[HSE06] SrCaCoF7 (Pnma, no. 62), (100) face, terminated by F over CaF4, from the bulk band edges: ionization potential = 9.8 eV
[r2SCAN] D03 Ta3W (Fm-3m, no. 225), P as a dilute alloying solute (remark: it replaces Ta; with a chemical potential of -0.01 eV for the replaced atom): solution energy relative to the elemental solute = -0.59 eV